Simulation summary

Cu₃Sn (P6₃/mmc), lead replacing copper, 1 out of 18 | hybrid DFT (HSE06) (remark: doubtful: it includes the strain energy of another functional's geometry) | energy of substitution: 1.91 eV
Sr2Au4ZnGe3 (P-4m2), neutral C interstitial, 30-atom cell, from the pure elements | MACE-MPA-0 (machine-learned potential) | formation energy E_f: 3.05 eV